DFT results

## orthorhombic B$_{8}$CaY in Cmmm
r2SCAN meta-GGA results
ρ: 3.49 g/cm^3
cohesive energy: 6.14 eV per atom
DOS(E$_{F}$): 0.13 per eV per atom

## orthorhombic B$_{3}$FO$_{4}$ in Ama2
r2SCAN meta-GGA results
ΔE$_{f}$: -2.6 eV per atom

## zircon-type GeO$_{4}$Th
HSE06 hybrid DFT results
net magnetization: 0.0 μB per atom

## tetragonal B$_{4}$Fe$_{4}$Y in P4$_{2}$/nmc
r2SCAN meta-GGA results
remark: the magnetic order is undecided
net magnetization: 0.0 μB per atom

## cubic Ac$_{3}$As$_{4}$Au$_{3}$ in I$\bar{4}$3d
r2SCAN+rVV10 results
net magnetization: 0.0 μB per atom

## V2Re3Ru2Al3 in P4/mmm
r2SCAN meta-GGA results
average volume per atom: 14 Å³ per atom

## orthorhombic B$_{2}$NbTc in Amm2
r2SCAN meta-GGA results
theoretical band gap: 0.0 eV

## orthorhombic AuBa$_{2}$P in Cmcm
r2SCAN meta-GGA results
average volume per atom: 31 Å³ per atom